First-principles data

When Ga4In3AlO12 in P-3m1 is calculated with PBEsol (remark: doubtful: it includes the strain energy of another functional's geometry), the alloy formation enthalpy from the P63/mmc parent compounds InGaO3 and AlGaO3 is 16.64 meV atom⁻¹.